Compound, Space group, System, Method, Remark, Result
rhombohedral LaAlO3, R-3c, "In on Al's site, with the pure elements as reservoirs", rev-vdW-DF2 with HSE06 band edges, not checked against measurements, E_form (EF at midgap) 5.78 eV; stable charge state q at midgap EF 0.00 e
one F atom on free-standing graphene with a divacancy whose 4 rim atoms each carry one H, -, at the transition state for passing through, r²SCAN+rVV10, "the highest hop lies on one face, not in the crossing", out-of-plane distance from the sheet's midplane 1.45 Å; Bader charge on F -0.64 e; magnetic moment on F within the projector augmented-wave sphere 0.09 Bohr magnetons; distance d(F–H) from the guest F to the sheet's closest H 1.78 Å; distance d(F–C) from the guest F to the sheet's closest C 2.06 Å; maximum atomic displacement Δr_max within the membrane 1.41 Å
rhombohedral YOF, -, Fe replacing Y (Fe(Y)), r²SCAN with HSE06 band edges, less sure for a partly filled d or f shell; the carriers may be the host's own; a charge may not be stable; the host's gap may be too narrow; this method missed its lab check, (+3/+2) defect level above the top of the valence band 0.43 eV; (+3/+2) defect level below the bottom of the conduction band 6.21 eV; (+2/+1) defect level above the top of the valence band 1.00 eV; (+2/+1) defect level below the bottom of the conduction band 5.64 eV
monoclinic HfO2, P21/c, "Zr-vacancy pair (Zr(Hf)–V(O)), charge -1, spin 1/2, on the O site with 4 Hf at a mean 2.20 Å, about C1 symmetry, nucleus: O with 4 Hf at 2.12 to 2.26 Å, 3.89 Å from the atom with the most spin", HSE, -, isotropic hyperfine parameter a for ¹⁷O -4.83 MHz; ¹⁷O anisotropic hfi parameter (A∥ − a)/2 -3.09 MHz; eQV_zz/h at the ¹⁷O nucleus -1.35 MHz; asymmetry parameter η 0.19; N↑ − N↓ in the atom's Voronoi cell 0.040 electrons; PAW-sphere s spin population of the atom 0.001 electrons
transition state for the insertion reaction SiCl4 + GeH2 → GeH2ClSiCl3 in the gas phase, -, singlet path, ωB97X-D3(BJ), -, magnitude of the imaginary vibrational frequency 154 cm⁻¹; Hirshfeld partial charge summed over the first reactant's atoms -0.01 e
pristine W(110), -, "ordered monolayer of the carboxylic acid C8H8O2 (R-COOH → RCOO* + ½ H2, R = benzyl)", optB88-vdW on rev-vdW-DF2 geometries, "not checked against measurements; a small difference, which magnifies errors", "ΔE per added molecule (3.54 → 4.04 molecules/nm², ΔE < 0 favorable) -2.4 eV"
pristine Re(0001), -, "ordered monolayer of the thiol C4H10S (R-SH → RS* + ½ H2, R = butyl), 5.08 molecules per nm², 1 per cell", rev-vdW-DF2, this kind of calculation missed its lab check; such changes were mostly too negative, work function shift relative to the uncoated surface -1.60 eV
reaction CoCp(CO)2* → Co(cyclo[CCHCHCHCH])(CO)2* + H* on Si-terminated CoSi2(111) precovered with 3.4 (Cp) per nm², -, 1.49 nm² cell, RPBE//rev-vdW-DF2, "the barrier may be far too high, as the path may not begin at the reactant's lowest pose; the surface itself rearranges; the layer rearranges into a higher form than its reference, and a lower one may exist; the search may have missed a lower arrangement of the layer", transition-state energy referenced to the vapor-phase reactant 3.92 eV
BaF2(111) surface, -, "reaction Ba(NMe2)* + F* → Ba vacancy + BaF(NMe2)(g) at a top Ba atom (originally bonded to 7 F), 1.48 nm² cell", ωB97M-V//r²SCAN+rVV10, not checked against measurements, desorption energy of the etching product 5.70 eV
monoclinic ZrO2, -, "F-Nb pair (F(O)–Nb(Zr)), charge 0, spin 1, on the O site with 3 Zr at a mean 2.09 Å, about C1 symmetry, nucleus: O with 3 Zr at 2.14 to 2.27 Å and 1 Nb at 2.28 Å, 2.28 Å from the atom with the most spin", HSE, -, isotropic hyperfine parameter a for ¹⁷O 0.63 MHz; ¹⁷O anisotropic hfi parameter (A∥ − a)/2 1.32 MHz; eQV_zz/h at the ¹⁷O nucleus -0.45 MHz; asymmetry parameter η 0.74; N↑ − N↓ in the atom's Voronoi cell 0.043 electrons; site-projected net spin of p character (PAW sphere) 0.006 electrons
"C2H5 abstraction from adsorbed Al(C2H5)2(Cp), giving Al(C2H5)(Cp)* + C2H5*, on Al/Sc-terminated Al3Sc(111)", -, -, harmonic transition-state theory on r²SCAN+rVV10//rev-vdW-DF2, "the same calculation in rev-vdW-DF2 missed its lab check on barriers; an adsorbate's ring lies on the surface, and has nearly left its metal", lg(k_fwd/s⁻¹) at 200 °C 7.5; lg(k_fwd/s⁻¹) at 300 °C 8.5; lg(k_fwd/s⁻¹) at 400 °C 9.2
wurtzite GaN co-doped with Be (4.17% of cation sites) and Si (4.17% of cation sites), -, "stress-free, one quasi-random Ga44Be2Si2N48 cell, lowest unconstrained path found for polarization reversal in 48 formula units", GGA-PBEsol, not checked against measurements, "energy barrier to polarisation reversal, ΔEb 111.0 meV per formula unit"
"near-interface V_Ga, fully strained (pseudomorphic) Al0.25Ga0.75N on GaN(0001)", -, "6.2 Å into the GaN from interface 1, the Ga face, (0001), of GaN against Al0.25Ga0.75N, at a site bonded to 4 N", HSE, one site in one model; this method missed its lab check, "isotropic hyperfine coupling constant A_iso of the 14N nucleus with the most spin density, charge state -1 18.8 MHz"
amorphous In-Ga-Zn oxide (In:Ga:Zn = 2:1:3), -, "O atom (bonded to 3 In and 1 Zn; 2.83 Å from the defect) at an O vacancy (charge +2; the missing O was bonded to 1 In and 3 Zn; nearest metals Zn at 1.9 Å, Zn at 2.1 Å, In at 2.5 Å, Zn at 2.6 Å and Zn at 3.1 Å)", LAK on r²SCAN geometries, such values missed their lab check; a learned potential made the glass, ¹⁷O quadrupole coupling constant (C_Q) 1.65 MHz
amorphous indium gallium zinc oxide with an atomic ratio of In:Ga:Zn = 2:1:1, -, "O atom (neighbours In at 2.04 Å (which has 4 O), In at 2.12 Å (5 O), In at 2.21 Å (6 O), In at 2.35 Å (6 O)), defect-free, quenched sample 6, 1 eV broadening, energy scale calibrated to ZnO's measured peak", r²SCAN with half a core hole, such values missed their lab check; a learned potential made the glass, O K-edge onset energy (σ = 0.25 Mb) 531.33 eV; absorption-weighted mean photon energy ⟨E⟩ at the O K edge from 528 to 548 eV 538.47 eV; oxygen K-edge absorption peak energy (1st of 2 peaks) 533.8 eV; hν at the 2nd of 2 O K-edge absorption maxima 538.3 eV
quartz (SiO2), P3221, "Hg replacing Si (Hg(Si)), charge +1, spin 3/2, about C1 symmetry, nucleus: O with 2 Si at 1.60 to 1.62 Å, 2.54 Å from the atom with the most spin", HSE, "a lower, rearranged state exists; the ground state is unsure", ¹⁷O A-tensor eigenvalue of smallest magnitude -4.16 MHz; oxygen-17 hyperfine interaction tensor eigenvalue with the middle absolute value -4.23 MHz; principal component of A(¹⁷O) with the largest absolute value -10.2 MHz; core correction A1c to the ¹⁷O Fermi-contact hyperfine coupling 1.46 MHz
"O-adsorbed GaAs(110) (θ = 4.4 O/nm², initially adsorbate-free surface)", -, "reaction H2O(g) → O(surface) + H2(g), 1.35 nm² cell", HSE06//r²SCAN+rVV10, "r2SCAN+rVV10 missed its lab check on metals; a rebuilt layer, which a real surface needn't reach", mean energy of reaction for building up this coverage from zero 0.21 eV
amorphous Ga-Zn oxide (Ga:Zn = 5:1), -, "O atom (bonded to 3 Ga at 1.82 to 1.92 Å) (the lower in coupling of 2 such), defect-free, quenched sample 4", LAK on r²SCAN geometries, such values missed their lab check; a learned potential made the glass, ¹⁷O quadrupole coupling constant (C_Q) 4.89 MHz
3C-SiC, -, "Mn replacing Si (Mn(Si)), 3C polytype, charge 0, spin 3/2, about Cs symmetry, nucleus: Mn with 4 C at 1.97 to 1.99 Å, part of the defect and with the most spin", DD-PBE0 on HSE06 geometries, "transition-metal guests' couplings missed their lab check; the orbital term is left out, and may be large", isotropic part of the manganese-55 hyperfine interaction -67.7 MHz; ⁵⁵Mn dipolar HFC constant (A∥ − A_iso)/2 27.0 MHz
wurtzite GaN, P63mc, "As on N's site next to B on Ga's site, charge +1, Cs symmetry, local vibrational mode: the 4th highest of 7, mostly of atoms other than the defect's B, in a phonon gap", r²SCAN, "its lab check passed, but had no case like this", harmonic frequency 497 cm⁻¹; harmonic vibrational frequency with the defect's ¹¹B replaced by ¹⁰B 498 cm⁻¹
tetragonal Ta4N5, I4/m, "Be replacing N (Be(N)), the lowest of the inequivalent sites, rich limits set by the pure elements or spontaneous vacancies, ignoring other compounds", RPBE on r²SCAN geometries, not checked against measurements, "solution energy of Be under Ta-rich conditions, relative to bulk Be 1.12 eV; solution energy of Be under N-rich conditions, relative to bulk Be 2.54 eV"
AlN, -, "B-vacancy pair (B(Al)–V(N)), charge 0, spin 1/2, about Cs symmetry, nucleus: B with 3 N at 1.60 to 1.62 Å, part of the defect and with the most spin", HSE, -, boron-11 quadrupole coupling constant (QCC) -0.14 MHz; N↑ − N↓ in the atom's Voronoi cell 0.521 electrons; PAW-sphere s spin population of the atom 0.048 electrons; site-projected net spin of p character (PAW sphere) 0.226 electrons
excess hydrogen atom in a-Ru80P20, -, "mean over cells, without zero-point energy", PBEsol on rescaled r²SCAN geometries, the same calculation in r2SCAN missed its lab check on diffusion barriers; a learned potential made the glass, energy change per atom on dissolving from H2 gas into the most stable site -0.21 eV
antiferrodistortive SrTiO3, -, "Ag replacing Ti (Ag(Ti)), charge 0, spin 1/2, about C1 symmetry, nucleus: O with 1 Ti at 1.87 Å, 1 Ag at 2.10 Å and 3 Sr at 2.57 to 2.78 Å, 2.1 Å from the atom with the most spin", HSE, this charge is never the stable one; some of the distortion may be the host's own, isotropic hyperfine parameter a for ¹⁷O -86.1 MHz; ¹⁷O anisotropic hfi parameter (A∥ − a)/2 -34.7 MHz; eQV_zz/h at the ¹⁷O nucleus -5.15 MHz; asymmetry parameter η 0.05; N↑ − N↓ in the atom's Voronoi cell 0.211 electrons; PAW-sphere s spin population of the atom 0.012 electrons
cubic ordered Ga0.875Al0.125As, F-43m, "W replacing Ga (W(Ga)), an ordered alloy, on the 4a site with 4 As neighbours at a mean 2.46 Å, with the pure elements as reservoirs", rev-vdW-DF2 with HSE06 band edges, not checked against measurements, E_form (EF at midgap) 3.50 eV; stable charge state q at midgap EF 1 e
"freestanding (111)-oriented Hf0.5Zr0.5O2 thin film 6 cation layers thick, cut from the ferroelectric orthorhombic Pca2_1 phase", -, "polar axis c, Hf and Zr in alternate planes, with 1 × (OH⁻ added on the positive face and H⁺ added on the negative face), doped with 2 Gd for Hf and 1 O vacancy per 45 Å² cell, dopants in the middle layers", r²SCAN+rVV10, not checked against measurements; the doped film is only metastable, "mean change on doping in the bond vectors of cation layer 1, counted from the polarization's positive face 0.03 Å; mean change on doping in the bond vectors of cation layer 2, counted from the polarization's positive face 0.14 Å; mean change on doping in the bond vectors of cation layer 3, counted from the polarization's positive face 0.62 Å; mean change on doping in the bond vectors of cation layer 4, counted from the polarization's positive face 0.47 Å; mean change on doping in the bond vectors of cation layer 5, counted from the polarization's positive face 0.19 Å; mean change on doping in the bond vectors of cation layer 6, counted from the polarization's positive face 0.07 Å"
"rutile SnO2, clean (110) surface", -, "ordered monolayer of the carboxylic acid C8H8O2 (R-COOH → RCOO* + H*, R = benzyl, H* on a surface anion)", optB88-vdW on rev-vdW-DF2 geometries, "not checked against measurements; sensitive to the slab's thickness; a small difference, which magnifies errors; at one density or more, not every molecule is bonded to the surface; at one density or more, protons moved, so the layer isn't quite the equation's product", "ΔE per added molecule (3.11 → 4.66 molecules/nm², ΔE < 0 favorable) -1.1 eV"
amorphous ternary oxide containing indium and zinc in a mole ratio of 5 to 1, -, "O atom (bonded to 2 In and 1 Zn; 2.78 Å from the defect) at an O vacancy holding one H (charge -1; as H on metal; the missing O was bonded to 3 In; nearest metals In at 1.9 Å, In at 2.0 Å, In at 3.4 Å, In at 3.5 Å and Zn at 3.5 Å)", r²SCAN, "not checked against measurements; a learned potential made the glass; it may ionize in a larger cell; metals trap two of the electrons, and in HSE06 such forms are almost never as stable as charge +1; without the cell's charged background, about 0.2 eV higher per unit of positive charge; with the core hole its sign may differ", "ΔEB(O 1s, initial state) with respect to the pristine-film O average -0.67 eV; initial-state O 1s core-level binding energy shift relative to the same atom in the defect-free structure 0.17 eV"
"Si3H8* → SiH3SiHSiH3* + H* on F-precovered, Si-terminated tetragonal MoSi2(112) (14.5 F/nm²)", -, 1.24 nm² cell, RPBE//rev-vdW-DF2, "the surface itself rearranges; the layer rearranges into a lower form than its reference; the layer has a lower arrangement that the search missed; counts from the reactant's rearranged layer; may include a further rebuilding of the surface; the reactant is unbound in this method, so this means little", transition-state energy relative to the adsorbed reactant 1.68 eV
the gas-phase abstraction Si(CH3)3(N(CH3)2) + Cl → Si(CH2)(CH3)2(N(CH3)2) + HCl, -, -, PBE0-D3(BJ)//ωB97X-D3(BJ), the same calculation in ωB97M-V missed its lab check on activation energies; the saddle lies below the separated products, activation enthalpy at 298 K relative to the separated reactants on the doublet surface -45.2 kJ/mol
the reaction MoHCp(CO)3* → MoH(cyclo[CCHCHCHCH])(CO)3* + H* on Mo(110) precovered with 11.4 O per nm², -, 1.75 nm² cell, rev-vdW-DF2, "this method missed its lab check on clean surfaces' barriers; the layer has a lower arrangement that the search missed; the barrier may be far too high, as the path may not begin at the reactant's lowest pose; it binds differently on the clean surface", "transition-state destabilization relative to the clean surface, both energies referenced to the gas (positive = less stable) 3.21 eV"
"Si–Ge bond scission in aqueous SiH2(OH)-GeH3, a molecular model of SiGe, by H2O with the aid of NH3", -, "3 further explicit waters, etchant at 1 mol/L, associative path", r²SCAN-D4/SMD//B3LYP-D4, this method missed its lab check, "Gibbs free energy of the reactant complex relative to the separated reactants at 25 °C 6.1 kJ/mol; ΔG‡(TS1) vs. separated reactants (Si–O formation + H transfer, 25 °C) 41.0 kJ/mol; ΔG(INT1, adduct) at 25 °C relative to separated reactants 35.8 kJ/mol; Gibbs energy at 25 °C of the second transition state, where the silicon–germanium bond breaks, referenced to infinitely separated reactants 38.6 kJ/mol; G_rel of intermediate 2 after bond scission and attachment of a new group to the center (25 °C, reference: separated reactants) -1.4 kJ/mol; relative Gibbs energy of the third transition state (hydrogen transfer, 25 °C, separated reactants = 0) 2.8 kJ/mol"